DFT results

cubic Ba4SrB3N6 (Im-3m, #229)
functional: r2SCAN meta-GGA
K0: 75 GPa

Ni3InSnS2 (R-3m)
functional: r2SCAN meta-GGA
ε2 at 0.5 eV excluding the intraband (Drude) term: 72
ε2 at 0.75 eV excluding the intraband (Drude) term: 31
ε2 at 1 eV excluding the intraband (Drude) term: 20
ε2 at 1.25 eV excluding the intraband (Drude) term: 16
ε2 at 1.5 eV excluding the intraband (Drude) term: 15
ε2 at 2 eV excluding the intraband (Drude) term: 13

SrMg2PtIn (I4mm)
functional: r2SCAN meta-GGA
DOS at EF: 0.52 per eV per atom

monoclinic Ni8PtB2 (C2/m, #12)
functional: r2SCAN meta-GGA
bulk resistivity times mean free path along the axis where the product is largest: 15.5 ×10⁻¹⁶ Ω m²
current spin polarization: 20 %

tetragonal Cu2SiTe4 (I-42m, #121)
functional: r²SCAN+rVV10
Re(ε) at 633 nm: 2.2
imaginary part of the relative permittivity at 633 nm: 2.4

monoclinic KCoIrSe3 (P2_1/m, #11)
functional: r2SCAN meta-GGA
effective electron mass m*e (∥ [101]): 3.1 m0
effective mass of electrons along the crystallographic b axis: 23 m0

monoclinic Al2TiCl8 (C2/c, #15)
functional: r²SCAN+U+rVV10
separation of the two highest valence bands in the VBM spin channel: 0.01 eV

monoclinic NaTlMnBr4 (P2_1/m, #11)
functional: r²SCAN+U+rVV10
formation energy relative to the convex hull: 74 meV/atom
crystallographic density Dx: 4.62 g/cc
E_form (SOC): -1.240 eV per atom

tetragonal Sr2GaNbO6 (I4/m, #87)
functional: r2SCAN meta-GGA
number of electrons in occupied 2p states per O atom: 5.0
VBM-referenced center of mass of the occupied O 2p partial DOS: -2.01 eV

LaCuZn (P-62m)
functional: r2SCAN meta-GGA
mean Bader charge on lanthanum atoms: 1.28 e
mean Bader charge on copper atoms: -0.88 e
mean Bader charge on zinc atoms: -0.40 e

rhombohedral CsLiAuSb (R3m, #160)
functional: r²SCAN+rVV10
E_form: -0.57 eV per atom

La2Ir2Ge (C2/c)
functional: r2SCAN meta-GGA
wavelength of the reflectance dip: 460 nm
R_min at the reflectivity dip: 46 %